{"compound": "SrPd", "space_group": "Pnma", "method": "r2SCAN", "Fermi-level density of states [per eV per atom]": 0.17}